First-principles data

Crystal	Symmetry	System	Functional	Result
CdAl2Te4	I422	-	rev-vdW-DF2	lowest optical phonon at the zone centre (negative if imaginary) -65.30 cm⁻¹
LaPt3Zn2	P6/mmm	-	HSEsol	volume 17.6 Å³/atom
CNRu2Ta2	Pm	-	PET-OMat-S (machine-learned potential)	shear modulus (Hill average) 86.56 GPa; Young's modulus (Hill average) 229.0 GPa; Poisson's ratio (Hill average) 0.323; longitudinal speed of sound in a polycrystal 5.026 km/s; transverse speed of sound in a polycrystal 2.570 km/s; elastic Debye temperature 369.8 K
Ba3CaSe4	P4/mmm	-3% uniaxial strain along [110]	HSE06	computed smallest direct gap 2.672 eV